Simulation summary

monoclinic HfO2 (P21/c), Mg on Hf's site, charge 0 / r²SCAN / Bader charge on a single Hf atom at 3.7 Å from the defect centre 2.61 e / Bader charge on a single Hf atom at 3.8 Å from the defect centre 2.63 e / Bader charge on a single O atom at 4.5 Å from the defect centre -1.31 e
low quartz (SiO₂), Ge_{Si} center, total spin moment of 0 μB in the 0 charge state and 1 μB in the -1 charge state / DD-r2SCAN (remark: the same atoms are lower as another defect; one vibration describes it poorly; such values missed their lab check) / mean number of phonons emitted (Huang–Rhys factor) on relaxing in charge state 0 from the charge -1 geometry 99 / effective phonon energy at charge 0, 0/-1 configuration coordinate 28 meV / effective phonon energy at charge -1, 0/-1 configuration coordinate 33 meV / 0 K emission peak width (FWHM) for capture of a VBM hole by the -1 charge state 0.75 eV
aqueous complexation reaction [Cr(H₂O)₆]3+ + C₃H₄N₂ = [Cr(C₃H₄N₂)(H₂O)₅]3+ + H₂O, ligand, in any protonation state: imidazole / r2SCAN-D4/SMD//B3LYP-D4 with no outer waters (remark: the same calculation in ωB97M-V/SMD missed its lab check; the method's mean absolute error on like measurements is 8.8 log units) / log10 of the complex formation constant at 25 °C 6.6
amorphous In-Ga-Zn oxide (In:Ga:Zn = 10:1:1), O atom (neighbours In at 2.11 Å (which has 6 O), In at 2.12 Å (4 O), Zn at 2.13 Å (4 O), In at 2.28 Å (3 O); 3.35 Å from the defect) at an O vacancy (charge 0; the missing O was bonded to 3 In; nearest metals In at 1.3 Å, In at 1.9 Å, In at 2.5 Å, In at 3.6 Å and In at 3.6 Å) / r2SCAN ΔSCF (remark: not checked against measurements; a learned potential made the glass; includes a lasting rearrangement of the glass) / ΔEB(O 1s) with respect to the pristine-film O average 0.49 eV
am-In₂O₃, O vacancy (charge +1; the missing O was bonded to 3 In; nearest metals In at 2.0 Å, In at 2.1 Å, In at 2.5 Å, In at 3.4 Å and In at 3.7 Å) / LAK on r2SCAN geometries (remark: not checked against measurements; a learned potential made the glass; this form is never the stable one in HSE06) / standard deviation of the full EPR spectrum due to In, Ga and H hyperfine splittings 221.8 mT / rms width of the whole ESR spectrum from In, Ga and H hyperfine coupling with the dominant nucleus omitted 107.5 mT / spin-density participation ratio normalised to a cell of about 180 atoms 0.054
Na adsorbed on free-standing single-layer 2H-MoS₂ / r2SCAN+rVV10 + spin-orbit coupling (remark: a shallow level, mostly set by the cell's size; depends on the cell's size; such values missed their lab check) / (0/+) charge transition level above the VBM 1.35 eV / (0/+) charge transition level below the CBM 0.38 eV / ε(+1/0) − E_vac -4.77 eV
P solute at the bcc W Σ7 (321)[1̄11] STGB, interstitial, 1.06 solute atoms/nm² / r2SCAN + Landauer transport (remark: this method missed its lab check on pure metals' clean boundaries; may not be converged) / solute-induced increase in specific grain boundary resistance 0.12 fΩ m² / Sharvin-corrected specific resistance 1.29 fΩ m² / mean electron reflectivity 51.7 % / Landauer–Büttiker conductance per unit area 0.4014 ×10¹⁵ S/m²
the reaction NH3* → NH2* + H* on Al-terminated Al3Ta(110) / RPBE//rev-vdW-DF2 / reaction barrier measured from the adsorbed reactant 1.30 eV / apparent activation energy relative to the gas-phase reactant 0.75 eV
amorphous 1:3:2 indium-gallium-zinc oxide, O atom (bonded to 3 Ga; 2.58 Å from the defect) at interstitial H (charge -1; as H on metal; nearest metals Zn at 1.6 Å, Ga at 1.8 Å, Zn at 2.8 Å, Zn at 2.9 Å and Ga at 2.9 Å) / HSE06 on r2SCAN geometries (remark: such values missed their lab check; a learned potential made the glass; usually not the lowest form at this charge) / ¹⁷O quadrupole coupling C_Q (eQV_zz/h) 6.25 MHz
(011̄2) GaF₃ at the fivefold site, reaction Ga* + 3 F* + 3 HCOOH(g) → Ga vacancy + Ga(HCOO)3(g) + 3 HF(g) at a top Ga atom (originally bonded to 5 F), cell area 2.01 nm² / RPBE//r2SCAN+rVV10 (remark: r2SCAN+rVV10 missed its lab check on which materials etch) / overall energy of reaction per atom etched 2.18 eV
polar orthorhombic (Pca21) ZrO2 with La on 6.25% of the cation sites and compensating vacancies on 1.56% of the O sites, (001) film at 0% biaxial strain, one quasi-random Zr30La2O63 cell / r2SCAN+rVV10 / V per cation 34.57 Å3 / mean polar displacement of the anions from their fluorite sites 0.275 Å / average in-plane normal stress, (σ1 + σ2)/2, tension positive 0.0 GPa
wurtzite GaN with 16.7% Sc on the cation sublattice, the Sc atoms occupying only every other basal plane, Ga₄₀Sc₈N₄₈ supercell, cell relaxed to zero stress, no domain walls / GGA-PBEsol (remark: not checked against measurements) / elastic tensor component C11 303 GPa / elastic tensor component C12 129 GPa / elastic tensor component C13 108 GPa / elastic tensor component C33 305 GPa / elastic tensor component C44 76 GPa
intermediate in the aqueous cleavage of the Si-O bond of SiH-O at a corner of the cage Si4O6, whose other corners bear H (a cluster model of hydrogen silsesquioxane) by H3PO4, 3 further explicit waters, etchant at 1 mol/L, associative path; at this point: adduct / ωB97M-V/SMD//B3LYP-D4 / WBI(Si–O_leaving) 0.62 / central Si atomic charge (IAO) 1.60 e / IAO atomic charge on the departing O atom -1.00 e
the gas-phase reaction [InCl2(OtBu)]2 → 2 InCl2(OtBu) / a collision-limit estimate on r2SCAN-D4//PBE0-D3(BJ) (remark: not checked against measurements) / upper bound on log10(k∞/s⁻¹) at 200 °C -7.1 / upper bound on log10(k∞/s⁻¹) at 300 °C -2.2 / upper bound on log10(k∞/s⁻¹) at 400 °C 1.2
amorphous gallium zinc oxide with an atomic Ga:Zn ratio of 5:1, O atom (neighbours Ga at 1.82 Å (which has 4 O), Ga at 1.87 Å (4 O), Ga at 2.00 Å (4 O); 2.22 Å from the defect) at an O vacancy (charge +1; the missing O was bonded to 2 Ga and 1 Zn; nearest metals Ga at 1.8 Å, Ga at 2.1 Å, Zn at 2.4 Å, Ga at 2.8 Å and Ga at 3.2 Å) / HSE06 on r2SCAN geometries (remark: not checked against measurements; a learned potential made the glass; this form is never the stable one in HSE06) / isotropic hyperfine interaction constant of the ¹⁷O nucleus -107 MHz / ¹⁷O hyperfine coupling Axx (smallest-magnitude principal value) -96.0 MHz / principal value of A(¹⁷O) with the second-largest magnitude -96.0 MHz / largest-magnitude ¹⁷O A-tensor principal component -130 MHz
Ru_Cu at the (101)[010] symmetric tilt grain boundary in θ-CuAl₂, solute concentration at the boundary of 1 atom/0.92 nm² / GGA-PBEsol (remark: not checked against measurements; a lower structure of the clean boundary exists) / Rice-Wang change in work of separation per solute atom, solute at its most stable site on either fracture surface (negative if embrittling) 0.34 eV